First-principles data

Crystal	Symmetry	System	Functional	Remark	Result
Ge	-	(V_{Ge}–Sb_{Ge}) defect complex, at the measured lattice, charge -2, spin 1/2, about Cs symmetry, nucleus: Ge with 4 Ge at 2.45 to 2.46 Å, 4.28 Å from the atom with the most spin, mean of 2 alike	PBEsol on HSE06 geometries	probably depends on the cell's size	net spin on the atom (in its Voronoi cell) 0.017 electrons
hafnium zirconium oxide (HfZrO4)	Pc	(V_{O}–W_{Hf}) defect complex, an ordered alloy, in its lowest form at each charge	HSE	the spin is unsure; not checked against measurements	lowest principal value of the elastic dipole (positive if it expands the crystal) (charge +2, Fermi level at the valence band top) -12.7 eV; middle principal value of the elastic dipole (positive if it expands the crystal) (charge +2, Fermi level at the valence band top) -9.6 eV; highest principal value of the elastic dipole (positive if it expands the crystal) (charge +2, Fermi level at the valence band top) 0.7 eV
(111)-oriented gold with a clean surface	-	etch step CH3Cl(g) → CH3 (on 1 Au) + Cl (on 3 Au) (CH3Cl breaking its C-Cl bond), 1.16 nm² cell	RPBE//r²SCAN+rVV10	not checked against measurements	activation barrier (from the adsorbed state) 1.83 eV; transition-state energy (relative to the separated reactants) 2.05 eV; reverse barrier 1.30 eV; overall barrier (largest rise from any state to a later one) 2.05 eV
adsorbate-free GaP(110)	-	etch step *PH + HF(g) → F (on 1 Ga) + *PH-H (HF splitting its H-F bond; once the site has reacted with 1 HF), 1.25 nm² cell	RPBE//r²SCAN+rVV10	not checked against measurements; a higher saddle may lie on the way	activation barrier (from the adsorbed state) 1.16 eV; transition-state energy (relative to the separated reactants) 0.65 eV; reverse barrier 0.25 eV
aqueous-phase equilibrium with reactants [Ag(C3H4N2)(H2O)3]⁺ + C3H4N2 and products [Ag(C3H4N2)2]⁺ + 3 H2O	-	ligand, in any protonation state: pyrazole	LC-ωPBE-D3(BJ)/SMD//B3LYP-D4 with no outer waters	the same calculation in ωB97M-V/SMD missed its lab check; the method's mean absolute error on like measurements is 10.4 log units	log10 of the binding constant at 25 °C 8.2
non-crystalline Zn2SiO4	-	reaction Zn-O + NH3 → Zn-NH2 + H-O of one molecule with one Zn-O bond, at one 1.94 Å bond picked as typical, with the attacked Zn bonded to 4 O, and the leaving O to 1 Si and 2 Zn at angles of 106° and 113° to the bond, at the transition state	r²SCAN+rVV10	a learned potential made the glass; other bonds change too; the attacked bond doesn't fully break	Bader charge of the attacked Zn 1.34 e; Bader charge of the leaving O -1.48 e; Bader charge of the molecule's N -1.39 e; Bader charge of the transferred H 0.57 e
Ga-Zn-O in the amorphous phase (Ga:Zn at. ratio 1:1)	-	H atom (neighbours Ga at 1.56 Å (which has 3 O); nearest O at 2.40 and 2.72 Å) at an O vacancy with one H 3.2 Å away (charge 0; as H on metal; the missing O was bonded to 2 Ga and 1 Zn; the metals nearest to the vacant site are Ga at 1.6 Å, Zn at 1.7 Å, Zn at 2.6 Å, Ga at 3.1 Å and Ga at 3.2 Å)	HSE06 on r²SCAN geometries	not checked against measurements; a learned potential made the glass; this form is never the stable one in HSE06	isotropic ¹H hyperfine coupling 49.7 MHz; principal ¹H hyperfine value (smallest in size) 46.9 MHz; principal ¹H hyperfine value (middle in size) 47.5 MHz; principal ¹H hyperfine value (largest in size) 54.6 MHz
cubic aluminum antimonide (AlSb)	F-43m	Te_Sb substitutional defect at a 30° Shockley partial with Sb core, Burgers vector 1/6⟨112⟩, line along ⟨110⟩, glide plane (111), core structure: glide set, with its core atoms paired along the line, one defect per 17.5 Å of line	HSE06 on r²SCAN geometries	not checked against measurements; includes the potential of a charged line, which depends on the cell	transition level above the bulk valence band (+1/-1, at the core) 0.45 eV